Simulation summary

[PBEsol] diffusion of carbon along the Σ3 (111)[1-10] symmetrical tilt grain boundary in face-centered cubic copper (remark: the same calculation in r2SCAN missed its lab check): migration barrier of the interstitial C (along [1-10]) = 1.01 eV, migration barrier of the interstitial C (along [11-2]) = 1.01 eV